First-principles data

crystal; symmetry; system; method; density of states within about 0.4 eV of the Fermi level [states/eV per atom]
CaFeIrP2; I-4m2; neutral P-site vacancy, 25 atoms per supercell; HISS; 0.247
InB4Sb5; Cm; B-site Ge (site 2 of 2), sublattice concentration 1/12; optB88-vdW; 0.154
YAgIn5; P4/mmm; In-site Cd (12-fold site), sublattice concentration 1/20; r²SCAN; 0.386
Al3N2As; I-4m2; at a (001) biaxial strain of -0.75%, indices referred to the ordered structure's axes; GGA-PBEsol; 0.141
WMo5Ir4Pt2; Pmm2; -; HISS; 0.472
PtNiGa; P-1; -; r²SCAN; 0.499
TiFe3C; Pm-3m; neutral C-site vacancy, 35 atoms per supercell; r²SCAN; 0.607
Ba3In3Ga2; P6_3/mmc; neutral In-site vacancy, 32 atoms per supercell; r2SCAN+SOC; 0.503
ordered Hf0.5Ti1.5Pd; P4mm; neutral Pd-site vacancy (8-fold site), 24 atoms per supercell; GGA-PBEsol; 0.848
HfTi4N4; I4/m; neutral Ti antisite on the Hf site, 36 atoms per supercell; WC; 0.473
GeS; Amm2; Ga substituting for Ge (4-fold site), 1 in 12; DFT-LDA; 0.181
Rh3IrGe4; Pm; neutral Ge-site vacancy (site 4 of 4), 32 atoms per supercell; r2SCAN+SOC; 0.485
Zr6RhSb2; P31m; neutral Sb vacancy, 27-atom cell; r²SCAN; 0.899
CaCo6As4; P-6m2; Co-site Pd (11-fold site), sublattice concentration 1/18; GGA-PBEsol; 0.687
HfTa3C4; Cmmm; neutral O interstitial, 32-atom cell; r²SCAN; 0.259
Ta3Sn; Pm-3n; Sn-site Cd, sublattice concentration 1/8; optB86b-vdW; 1.053